{"formula": "La2Pd2GeAs", "sg": "P-6m2", "xc": "AM05", "mean atomic volume [Å³ per atom]": 22}
{"formula": "InGa4P5", "sg": "R3m", "xc": "DFT-PBEsol", "formation energy from the elements [eV atom⁻¹]": -0.3}
{"formula": "orthorhombic SiTe2", "sg": "Ibam", "xc": "HSE06+D3", "theoretical energy band gap [eV]": 1.1}
{"formula": "tetragonal Co2Ga3Ru", "sg": "P4/mmm", "xc": "DFT-PBEsol", "mean atomic volume [Å³ per atom]": 12}